Calculated properties

According to PBEsol, a neutral Ni vacancy in Heusler Ni2ZnGe (supercell of 32 atoms) has a N(E) within ~0.4 eV of EF of 0.511 states/eV per atom.

According to r²SCAN, a neutral Nb vacancy in NbC in P63/mmc (36-atom cell) has a N(E) within ~0.4 eV of EF of 0.434 states/eV per atom.

At the r²SCAN level, Fe3Pt2Ni3 in P-4m2, No. 115 shows a N(E) within ~0.4 eV of EF of 0.706 states/eV per atom, a spin polarisation near the Fermi level of -61.72 % and a largest on-site spin moment of 3.214 μB.

At the rev-vdW-DF2 level, Cl substituting for Se in FeSe in P4/nmm (25% Cl) (remark: doubtful: the cells may be in different spin or electronic states, so their differences needn't come from the stated change) shows a N(E) within ~0.4 eV of EF of 0.818 states/eV per atom, a spin polarisation near the Fermi level of 14.82 %, a total spin moment ms of the cell of 8.824 μB and a largest on-site spin moment of 2.137 μB.

At the PBE level, Ti2Nb2CN3 in I4/mmm shows a N(E) within ~0.4 eV of EF of 0.419 states/eV per atom.

At the PBEsol level, vanadium in Im-3m, No. 229 shows a N(E) within ~0.4 eV of EF of 1.630 states/eV per atom.

According to LAK, Sr on the Ba site in Ba2LaCu3O6 in P4/mmm, No. 123 (1-in-4 replacement) (remark: doubtful) has a N(E) within ~0.4 eV of EF of 0.231 states/eV per atom.

According to MS2, Zn on the Pt site (site 2 of 2) in TaPt3 in Pmmn, No. 59 (with 16.7% zinc) has a N(E) within ~0.4 eV of EF of 0.445 states/eV per atom.

At the LDA (VWN) level, ZnAg3 in P63/mmc, No. 194 shows a N(E) within ~0.4 eV of EF of 0.278 states/eV per atom.

According to LDA, O on the N site (site 3 of 3) in Ga3AlN3As in P3m1, No. 156 (1-in-12 replacement) has a N(E) within ~0.4 eV of EF of 0.145 states/eV per atom.

According to r²SCAN, S on the P site in BaCuP in P63/mmc, No. 194 (1-in-8 replacement) (remark: doubtful) has a N(E) within ~0.4 eV of EF of 0.211 states/eV per atom.

According to PBE+D3(BJ), a neutral vacancy in potassium in Fm-3m, No. 225 (supercell of 27 atoms) has a N(E) within ~0.4 eV of EF of 0.755 states/eV per atom.

According to PBE, a neutral S vacancy (next to 3 Sn) in SnReS4 in P-6m2, No. 187 (supercell of 24 atoms) has a N(E) within ~0.4 eV of EF of 0.492 states/eV per atom.

At the PBE+D3(BJ) level, Si4Ge3C in P-43m, No. 215 shows a N(E) within ~0.4 eV of EF of 0.097 states/eV per atom.

According to PBEsol, InLiO in P4/mmm, No. 123 (-1.5% biaxial strain in the (001) plane, indexed on the ordered cell) has a N(E) within ~0.4 eV of EF of 0.164 states/eV per atom.

At the LDA level, Mn on the Fe site in filled skutterudite LaFe4P12 (with 25% manganese) shows a N(E) within ~0.4 eV of EF of 0.346 states/eV per atom, a spin polarisation near the Fermi level of -58.13 %, a total spin moment ms of the cell of 1.838 μB and a largest on-site spin moment of 2.026 μB.

According to r²SCAN, In on the Sn site (site 2 of 2) in Ag3Cu3Sn2 in Pmm2, No. 25 (with 25% indium) (remark: doubtful) has a N(E) within ~0.4 eV of EF of 0.231 states/eV per atom.

At the PBEsol level, InSn in P4/mmm, No. 123 shows a N(E) within ~0.4 eV of EF of 0.520 states/eV per atom.

According to PBE, a neutral native Al interstitial in MgCu2-type SrAl2 in Fd-3m, No. 227 (supercell of 24 atoms) has a N(E) within ~0.4 eV of EF of 0.427 states/eV per atom.

According to rVV10, VMo3Te5S3 in Pm has a N(E) within ~0.4 eV of EF of 0.488 states/eV per atom and a VMo3Te8–VMo3S8 mixing energy (Pm endmembers as reference) of 11.11 meV/atom.

According to r²SCAN, MgNi2Ga in Fm-3m, No. 225 has a N(E) within ~0.4 eV of EF of 0.566 states/eV per atom.

At the WC level, As on the Ge site in GeSi7 in R3, No. 146 (1-in-4 replacement) shows a N(E) within ~0.4 eV of EF of 0.188 states/eV per atom.

According to r²SCAN, Rh3Ir in Pmm2, No. 25 has a N(E) within ~0.4 eV of EF of 1.540 states/eV per atom.

According to r²SCAN, Sb on the Sn site (site 4 of 5) in SiSn in R3m, No. 160 (with 20% antimony) (remark: doubtful) has a N(E) within ~0.4 eV of EF of 0.322 states/eV per atom.